* Li2GdScNb20O32 (P1): r²SCAN heat of formation -2.56 eV/atom